| Compound | Space group | Case | Functional | Remark | Result |
|---|---|---|---|---|---|
| an O vacancy in amorphous In-Ga-Zn oxide (In:Ga:Zn = 2:3:1) | - | mean over sites | HSE06 (relaxed in HSE06) | a learned potential made the glass; not checked against measurements | Ea,min (single vacancy hop, q = +2) 0.66 eV |
| pseudomorphic Ir overlayer on W(100) | - | 2 monolayers | r2SCAN+rVV10 | the slab's magnetism may be an artefact | workfunction 4.94 eV; nearest-neighbour distance between first-layer atoms and substrate W atoms 2.57 Å; Bader atomic charge averaged over the first layer -0.58 e; unsigned Hirshfeld spin moment per atom in the outermost layer 0.02 μB; εd − EF (top layer) -1.78 eV |
| one Pd atom on free-standing pristine monolayer WSe2 in the 1H phase, under 4% biaxial tension | - | where it lands, in a periodic sheet of 81 atoms | r2SCAN+rVV10 | - | energy of the highest occupied state referenced to the atom-side vacuum level -5.21 eV; LUMO level, with the atom-side vacuum level as zero -4.18 eV |
| C2H5_ad → CH3CH_ad + H_ad on the (010) facet of ScSi terminated by both Sc and Si (axis lengths c < a < b) | - | - | rev-vdW-DF2 | this method missed its lab check | activation energy from the adsorbed reactant 1.65 eV |
| the gas-phase dissociative electron attachment e⁻ + PtO → Pt + O⁻ | - | - | PBE0-D3(BJ)//ωB97X-D3(BJ) | not checked against measurements; includes a large, rough spin-orbit shift; a ground state's spin is unsure | Eth (thermochemical, 0 K) 2.55 eV |
| Si–N bond cleavage by F⁻ in the silicon nitride cluster model Si(NH2)2F-NHSiH3 in aqueous solution | - | 1 further explicit water, etchant at 1 mol/L, associative path | ωB97M-V/SMD//B3LYP-D4 | this method missed its lab check; the change with temperature is unreliable; with so few waters the separated reactants lie too high, so the etchant seems too reactive; ωB97M-V's Si-N barriers are far below those from measured etch rates | Gibbs free energy barrier at 80 °C (largest rise from the reactants or any preceding minimum) 85.0 kJ mol⁻¹; log10 of the Eyring rate constant per bond (s⁻¹) at 80 °C and 1 M etchant 0.3 |
| bcc Mo | - | Mo-vacancy-assisted migration of Mo-site Mn, path: the lowest for long-range travel | r²SCAN | - | activation energy for migration 1.45 eV |
| amorphous InGaZnO4 of low density (5.24 g/cm³) | - | 24 In atoms, defect-free, quenched sample 4 | HSE06 on r2SCAN geometries | such values missed their lab check, which had only other elements; a learned potential made the glass | mean absolute ¹¹⁵In NQCC (C_Q) over all In nuclei 234 MHz; mean absolute ¹¹⁵In quadrupolar coupling constant C_Q over the 18 sites coordinated by 5 O atoms 223 MHz; mean absolute ¹¹⁵In quadrupolar coupling constant C_Q over the 4 sites coordinated by 6 O atoms 233 MHz |
| a-SiO2 (4.1 OH/nm²) | - | reaction O-H* + SiMe2(nOct)(NMe2) → O-SiMe2(nOct)* + HNMe2 (SiMe2(nOct)(NMe2) = (dimethylamino)dimethyl(octyl)silane), 2.90 nm² cell | HSE06-D3(BJ)//r2SCAN+rVV10 | not checked against measurements; one patch of a glass that a learned potential made; the gaseous product is hardly bound there; the slab has a lower form | reaction energy with the products still adsorbed, referenced to the separated reactants -0.72 eV |
| an intermediate of the gas-phase insertion RhCl3 + SiH2 → Rh(SiH2Cl)Cl2 | - | singlet, with both the old and the new bonds | ωB97X-D3(BJ) | a ground state's spin is unsure | S_rel (298 K, 1 bar, separated reactants as zero) -155.3 J/(mol K) |
| oxygen as an impurity at the asymmetrical 70° (10 -6 -4 1)//(8 -6 -2 -9) boundary in h.c.p. ruthenium | - | lowest arrangement found, 7.94 solute atoms per nm² | PBEsol | not checked against measurements; the solute changed the boundary's structure | Ē_seg per solute atom from the most stable bulk Ru site, negative if bound -2.78 eV |
| sapphire (Al2O3) | - | interstitial Zn atom, in the lowest form on its migration path | HSE06 | a rival form or path lies close; not checked against measurements | relaxation volume (charge state +2, electron reservoir at the VBM) 12.7 Å^3; defect relaxation volume in charge state +2 at EF = E_CBM 29.1 Å^3 |
| AlN(10-10), with one NH2 on each top Al and one H on each top N | - | band of the C-H stretch of CH3 bonded to N (mixed with the antisymmetric C-H stretch of CH3 bonded to N; the 2nd highest in wavenumber of 3 such; one mode per cell) at the reacting site after the step N-H* + Hf(NMe2)4 → N-Hf(NMe2)3* + HNMe2, 0.9 nm² cell | r2SCAN+rVV10 | not checked against measurements; noisy force constants; the product may have lower forms | infrared intensity per cell for polarization perpendicular to the surface 76 km/mol |
| Si0.5Ge0.5(100)-(2×1), with one F on each dimer atom | - | etch step (*Si)2GeF2 + F(g) → (*Si)GeF3 + *Si• (F• breaking the Ge-Si back bond, from the Ge side; once the site has reacted with 1 F2), at a site where one Ge atom starts bonded to F at 1.72, F at 1.77, Si at 2.39, Si at 2.40 Å, 1.22 nm² cell | r2SCAN+rVV10 | not checked against measurements; one random arrangement of the alloy; the path was followed in a higher electronic state | energy change from the separated reactants to the product -3.07 eV |
| N(CH3)2-covered Al/Ir-terminated IrAl(110) | - | 1.02 nm² cell | rev-vdW-DF2 | - | electron work function at a surface coverage of 3.9 nm⁻² 3.41 eV; average Bader charge per adsorbate at a coverage of 3.9 nm⁻² -0.63 e; electron work function at a surface coverage of 4.9 nm⁻² 3.69 eV; average Bader charge per adsorbate at a coverage of 4.9 nm⁻² -0.58 e; electron work function at a surface coverage of 5.9 nm⁻² 3.72 eV; average Bader charge per adsorbate at a coverage of 5.9 nm⁻² -0.63 e |
| gas-phase reaction RuO4 + Si(OH)2(OSiH3)2 → RuO3(OSi(OH)(OSiH3)2)(OH) | - | second reactant: a molecular model of a geminal silanol; surface modeled: silica | r2SCAN-D4//ωB97X-D3(BJ) | not checked against measurements; a species has a lower, rearranged form | molar reaction enthalpy ΔrH at T = 298 K 84.9 kJ mol⁻¹ |
| isolated system of one neutral iodine atom and one neutral tantalum atom | - | lowest electronic state found, relative to the separate atoms | scalar-relativistic Hartree-Fock | not checked against measurements; lacks spin-orbit coupling, which matters here | interaction energy ΔE_int at 1.1 Å 206.2 eV; interaction energy ΔE_int at 1.2 Å 139.0 eV; interaction energy ΔE_int at 1.3 Å 95.15 eV; interaction energy ΔE_int at 1.4 Å 64.93 eV; interaction energy ΔE_int at 1.5 Å 44.19 eV; interaction energy ΔE_int at 1.6 Å 29.80 eV |
| InGaZnO4 (R3m) with Zr on 11.1% of the Ga sites (1.4×10²¹ cm⁻³) | - | crystal with Ga and Zn in separate layers, periodic array of neutral dopants, at the undoped r2SCAN lattice, no spin-orbit coupling | LAK on r2SCAN geometries | not checked against measurements | center of the conduction-band Zr d level relative to the valence band edge 5.04 eV; offset from the valence band maximum to the low-energy edge of the zirconium d resonance in the conduction band 4.79 eV; upper edge of the Zr d level in the conduction band relative to the VBM 5.31 eV; proportion of states occupied in the conduction-band Zr d level 0.0 %; dopant (Zr) contribution to the Zr d level within the conduction band (CB) 60 % |
| interstitial O in amorphous Ga2O3 | - | at a site where it rests at charge 0 as a peroxide ion, with O bonded to Ga at 1.97 Å, Ga at 2.01 Å, and O bonded to Ga at 1.88 Å, Ga at 2.12 Å, Fermi level at the conduction band minimum, against ½O2 | r²SCAN | a learned potential made the glass; not checked against measurements, and a related check on crystals missed; one site in one model | formation energy of the defect in the 0 charge state 0.86 eV; formation energy of the defect in the -2 charge state -2.29 eV |
| reaction of adsorbed Pt(CH3) with adsorbed H to give adsorbed Pt and adsorbed CH4 on the (111) surface of platinum | - | - | harmonic transition-state theory on r2SCAN+rVV10//rev-vdW-DF2 | the same calculation in rev-vdW-DF2 missed its lab check on barriers; the saddle is only one stage's, and another may be higher; DFT didn't follow the whole path | base-10 logarithm of the per-site forward rate constant in s⁻¹ at 200 °C and unit coverages 6.2; base-10 logarithm of the per-site forward rate constant in s⁻¹ at 300 °C and unit coverages 7.5; base-10 logarithm of the per-site forward rate constant in s⁻¹ at 400 °C and unit coverages 8.4; log10 of the reverse rate coefficient in s⁻¹ per surface site at 300 °C, for unit coverages of the reacting species 11.2 |
| Re(0001) with a terrace Cl density of 1.0 per nm² | - | etch step *ReCl3 + *Cl → ReCl4(g) (the Re is an adatom, and takes Cl from the terrace), 1.05 nm² cell | r2SCAN+rVV10 | - | zero-point-energy contribution to the activation barrier -0.02 eV |
| ligand-exchange channel of the gas-phase Al(CH3)2Cl + SiH3N(CH3)2 reaction leading to Al(N(CH3)2)(CH3)Cl + SiH3CH3 | - | - | transition-state theory with Eckart tunneling on PW6B95-D3(BJ)//ωB97X-D3(BJ) | not checked against measurements; overstated, as the saddle lies below the reactants | log10 of the bimolecular rate constant in cm³/(molecule·s) at 100 °C (high-pressure limit) -17.6; log10 of the bimolecular rate constant in cm³/(molecule·s) at 200 °C (high-pressure limit) -17.4; log10 of the bimolecular rate constant in cm³/(molecule·s) at 300 °C (high-pressure limit) -17.2; log10 of the bimolecular rate constant in cm³/(molecule·s) at 400 °C (high-pressure limit) -17.1 |
| gas-phase reaction SiH3(iPr) → SiH4 + propene | - | - | PBE0-D3(BJ) | not checked against measurements | ΔH^‡(298 K), single step 317.7 kJ mol⁻¹; single-step entropy of activation, ΔS‡, at 298 K and 1 bar -6 J/(mol K) |
| wurtzite-structure Al0.83Sc0.17N with 16.7% of its cation sites occupied by Gd | - | stress-free, one quasi-random Al32Sc8Gd8N48 cell | HSE06 | the same calculation in r2SCAN+rVV10 missed its lab check | piezoelectric coupling coefficient kt^2 14.2 % |
| V2P | Pnma, #62 | axes b < a < c | r²SCAN | - | lattice parameter along the a axis 6.133 Å; lattice parameter b 3.262 Å; unit cell dimension c 7.523 Å |
| a shorted capacitor of polar (Pca21) Hf0.5Zr0.5O2 (001) between Ti-ended TiC(111) electrodes | - | 8 cation planes thick, ordered alloy, rock-salt TiC strained to fit the film, abrupt single-domain model, polarization counted from cubic fluorite | r2SCAN+rVV10 | this method missed its lab check; includes any change in the interface's bonding | switching-induced shift of the electron injection barrier (P away from minus toward the electrode) 0.26 eV; change in electron Schottky barrier height on polarization reversal, scaled to a thick film (P away from minus toward the electrode) 0.29 eV; effective electrode screening length (λ_eff) 0.024 Å |
| (110)-oriented ZnF2 surface | - | ligand transfer F* + HCl → Cl* + HF, which hands Cl to a top Zn atom (originally bonded to 5 F), 1.65 nm² cell | HSE06-D3(BJ)//r2SCAN+rVV10 | not checked against measurements | reaction energy from the separated reactants to the separated products -0.20 eV; reaction energy to the adsorbed products, referenced to the separated reactants, excluding desorption -0.89 eV; ΔE_des of the gaseous product 0.69 eV; overall reaction energy for the lowest-energy surface structure found, separated reactants to separated products -0.30 eV |
| WC | P-6m2, #187 | free-standing (0001) nanofilm (thickness 2.98 nm), 21 atomic layers, both faces W-terminated, 300 K, current along [1-100] | PBEsol + non-self-consistent spin-orbit coupling on rescaled r2SCAN geometries | not checked against measurements | Sharvin conductance per unit width with EF shifted by -0.2 eV 15.6 G₀/nm; Sharvin conductance per unit width with EF shifted by -0.1 eV 14.6 G₀/nm; Sharvin conductance per unit width with EF shifted by +0.1 eV 11.5 G₀/nm; Sharvin conductance per unit width with EF shifted by +0.2 eV 10.7 G₀/nm |
| SiC | P6_3mc, #186 | one Ge atom in place of Si at a (4,4) stacking fault (quadruple Shockley type) on the (0001) plane, 4H polytype, Zhdanov numbers counted towards the Si face, charge 0 | HSE06 on r2SCAN geometries (VASP) | not checked against measurements | segregation energy at the site closest to the fault plane (relative to the bulk hexagonal site, negative if bound) 0.000 eV |
| N segregated to the coincidence interface between Ru(0001) and O-terminated alpha-quartz SiO2(0001) | - | one solute atom per 0.82 nm², matched at 13:4 surface cells, rotated by 13.9°, SiO2 strained by -0.9% and -0.9% | r²SCAN | not checked against measurements; an idealized interface, with no sites tried inside the SiO2 | solute binding energy at the most stable site relative to an interstitial site in bulk Ru, negative if bound -1.93 eV |
| bare TiN(100) | - | reaction [C6H6N]* + Ru(dmbd)(CO)3 → [C6H6N]Ru(dmbd)(CO)2* + CO (Ru(dmbd)(CO)3 = tricarbonyl(2,3-dimethylbutadiene)ruthenium) at a full inhibitor layer of aniline (bound by aniline → C6H6N* + ½ H2; 4.5 per nm²), less one molecule per cell,, 1.78 nm² cell | r2SCAN+rVV10 | not checked against measurements | reaction energy with the products still adsorbed, referenced to the separated reactants 0.75 eV; reaction energy from the separated reactants to the separated products 0.89 eV |
| amorphous oxide with a metal composition of In:Ga:Zn = 10:1:1 | - | In atom (bonded to 5 O; 2.60 Å from the defect) at interstitial H (charge -1; as a hydroxyl; nearest metals Zn at 2.3 Å, Ga at 2.4 Å, In at 2.6 Å, In at 2.6 Å and In at 2.9 Å) | HSE06 on r2SCAN geometries | such values missed their lab check, which had only other elements; a learned potential made the glass; it may ionize in a larger cell; metals trap two of the electrons, and in HSE06 such forms are almost never as stable as charge +1; includes a lasting rearrangement of the glass | ¹¹⁵In quadrupolar coupling constant C_Q -178 MHz |